SevenNet-0 (machine-learned potential) predicts that the (100) surface of Ba2IrO3 in Immm (7.7 Å film) has a surface energy γ of 0.6 J m⁻². DFT-LDA predicts that a Pt3Zn2(10-11) slab in R-3m, #166 (7.3 Å thick film) (remark: doubtful: it includes the strain energy of another functional's geometry) has a surface energy γ of 2.4 J m⁻². PET-OMat-S (machine-learned potential) gives a HgZn4S3Te2(0 1 0) slab in Cm, #8 (8.1 Å thick film) a surface energy γ of 0.2 J m⁻². HSE06 hybrid DFT predicts that a TaPt4(1 0 0) slab in I4/m, #87 (12.5 Å thick film) (remark: doubtful: it includes the strain energy of another functional's geometry) has a surface energy γ of 2.3 J m⁻². r2SCAN meta-GGA predicts that a Ta2Se3(0 1 0) slab in P2_1/m, #11 (5.0 Å thick film) has a surface energy γ of 0.7 J m⁻². WC gives a CdAs2(0 0 1) slab in P4_12_12, #92 (10.3 Å thick film) (remark: doubtful: it includes the strain energy of another functional's geometry) a surface energy γ of 0.3 J m⁻². r²SCAN+SOC gives a TiRh4Al5(1 1 0) slab in P4/mmm, #123 (4.2 Å thick film) (remark: doubtful: it includes the strain energy of another functional's geometry) a surface energy γ of 2.0 J m⁻². PET-OMat-S (machine-learned potential) gives a Mg2HgZn2Se5(11-20) slab in R3m, #160 (8.3 Å thick film) a surface energy γ of 0.3 J m⁻². r2SCAN meta-GGA predicts that the (100) surface of AuCu2In4 in C2/m (10.7 Å film) has a surface energy γ of 1.0 J m⁻². SevenNet-l3i5 (machine-learned potential) predicts that a La4RhPd(1 0 1) slab in P4/mcc, #124 (4.7 Å thick film) has a surface energy γ of 0.3 J m⁻². DFT (PBEsol) gives the (11-20) surface of YTlSeTe in P-6m2 (4.2 Å film) a surface energy γ of 0.4 J m⁻². DFT-LDA predicts that a CaRu4Sn6(0 0 1) slab in I-42m, #121 (14.7 Å thick film) (remark: doubtful: it includes the strain energy of another functional's geometry) has a surface energy γ of 1.7 J m⁻². HSE06 hybrid DFT gives an YCuO3(1 0 0) slab in Pnma, #62 (12.4 Å thick film) a surface energy γ of 1.0 J m⁻². HSE06 hybrid DFT gives an Au2In2Bi(1 0 0) slab in Cmc2_1, #36 (8.6 Å thick film) (remark: doubtful: it includes the strain energy of another functional's geometry) a surface energy γ of 0.6 J m⁻². MACE-MPA-0 (machine-learned potential) predicts that a Co2NiCu2(1 1 0) slab in I4mm, #107 (5.2 Å thick film) has a surface energy γ of 1.9 J m⁻². DFT (PBEsol) predicts that a RbKCaH4(1 0 0) slab in I4mm, #107 (4.4 Å thick film) has a surface energy γ of 0.3 J m⁻². r2SCAN meta-GGA gives a B4P2AsSb(11-20) slab in R3m, #160 (5.1 Å thick film) a surface energy γ of 1.5 J m⁻². DFT-LDA predicts that a RbAu2PSe4(0 0 1) slab in I222, #23 (13.1 Å thick film) has a surface energy γ of 0.2 J m⁻². r²SCAN+SOC gives a V7Sn(1 0 0) slab in I4/mmm, #139 (8.5 Å thick film) (remark: doubtful: it includes the strain energy of another functional's geometry) a surface energy γ of 2.4 J m⁻². HSE12 gives a low-cristobalite BeF2(0 0 1) slab (8.3 Å thick film) (remark: doubtful: it includes the strain energy of another functional's geometry) a surface energy γ of 0.7 J m⁻². r2SCAN meta-GGA predicts that a BaPdCuGa2(1 1 0) slab in P4/nmm, #129 (10.9 Å thick film) has a surface energy γ of 0.9 J m⁻². PET-OMat-S+D3(BJ) (machine-learned potential) predicts that a Hg3SSe2(1 0 0) slab in Cmc2_1, #36 (19.2 Å thick film) has a surface energy γ of 0.3 J m⁻². HSE06 hybrid DFT gives a Mn5FeCo6(0 1 0) slab in Cmmm, #65 (17.9 Å thick film) (remark: doubtful: it includes the strain energy of another functional's geometry) a surface energy γ of 1.3 J m⁻². MACE-MPA-0 (machine-learned potential) predicts that the (110) surface of GaAlGe in F-43m (8.8 Å film) has a surface energy γ of 0.5 J m⁻². HSE06 hybrid DFT gives the (001) surface of Ca2LaIr in Pnma (9.8 Å film) (remark: doubtful: it includes the strain energy of another functional's geometry) a surface energy γ of 0.8 J m⁻². PET-OMAD-S (machine-learned potential) gives a ZrBi(0 0 1) slab in P4/nmm, #129 (12.5 Å thick film) a surface energy γ of 0.3 J m⁻². DFT (PBEsol) gives a La6NSe3S2(0 1 0) slab in C2/m, #12 (18.4 Å thick film) a surface energy γ of 1.0 J m⁻². r2SCAN meta-GGA gives the (100) surface of LaPdAgSn2 in P4/nmm (4.6 Å film) a surface energy γ of 1.0 J m⁻². MACE-MPA-0 (machine-learned potential) predicts that an orthorhombic Cu2GeSe3(0 1 0) slab in Imm2, #44 (5.8 Å thick film) has a surface energy γ of 0.3 J m⁻². DFT-LDA gives an YScSe2(11-20) slab in R3m, #160 (7.6 Å thick film) (remark: doubtful: it includes the strain energy of another functional's geometry) a surface energy γ of 1.2 J m⁻². HSE06 hybrid DFT predicts that a EuAuAs(11-20) slab in P6_3/mmc, #194 (6.6 Å thick film) (remark: doubtful: it includes the strain energy of another functional's geometry) has a surface energy γ of 0.9 J m⁻². DFT (PBEsol) predicts that a Sr4Sb2O(1 0 0) slab in I4mm, #107 (9.9 Å thick film) has a surface energy γ of 0.7 J m⁻².